An arsenic-for-copper substitution in delafossite CuScO2 [R-3m] (site fraction 1/7) was studied in BEEF-vdW (remark: doubtful: differences from other cells or methods may come from unequal k-meshes, smearings or other settings), where its largest spin moment on one atom equals 0.498 μB.
Within LAK, the Li-Rh-Al-Ga compound Li4Rh2AlGa [P-4m2] is found to have a reflectance at 589 nm of 67.19 %, a refractive index at 589 nm of 1.724 and an extinction coefficient at 193 nm of 1.139.
Within DFT-r2SCAN, the Co-Pt-Ni compound Co5PtNi2 [Cm] is found to have a density of states within about 0.4 eV of the Fermi level of 0.943 states/eV per atom, a spin polarisation near the Fermi level of -69.25 % and a largest spin moment on one atom of 2.024 μB.
Within DFT-r2SCAN, the (010) surface of In4AlP2Sb3 [Cm] (6.5 Å film) is found to have a theoretical band gap of 0.61 eV.
S substituting for O in Li8NbO6 [R-3] (16.7% S) was studied in rMS-RPBEl (remark: doubtful: a missing or small moment may come from starting with too little spin, or none), where its density of states within about 0.4 eV of the Fermi level equals 0.281 states/eV per atom.
Within SevenNet-0 (machine-learned potential), a (010)-oriented surface of Sc-Ru-Co compound Sc3Ru2Co [Cmmm] (film thickness 13.3 Å) is found to have a surface energy of 1.63 J/m².
Zr3Fe2Cu [P4/mmm] was studied in EAM (force field) (remark: without LO-TO splitting), where its top optical phonon equals 234 cm⁻¹.
A (100)-oriented surface of Li2KSbSe4 [I-42m] (film thickness 10.5 Å) was studied in DFT-PBEsol, where its theoretical band gap equals 1.43 eV.
the barium copper phosphide BaCu2P2 [I4/mmm] was studied in DFT-HSE06, where its theoretical band gap equals 0.00 eV.
A neutral palladium-site vacancy (next to 4 Cu, 4 Pd and 4 Sn) in Pd-Cu-Sn compound Pd4Cu3Sn2 [C2/m] (36-atom host supercell) was studied in DFT-HSE06, where its density of states within about 0.4 eV of the Fermi level equals 0.274 states/eV per atom.
Within DFT-PBEsol, a (10-11)-oriented surface of Th-Cd compound ThCd2 [P6/mmm] (film thickness 15.9 Å) (remark: doubtful) is found to have a density of states within about 0.2 eV of the Fermi level of 0.701 states/eV per atom.
VMo2Se2Te4 [P3m1] was studied in DFT-r2SCAN (remark: doubtful: the moment doesn't fit the electron count, so bands are partly filled on this k-mesh), where its largest spin moment on one atom equals 1.267 μB.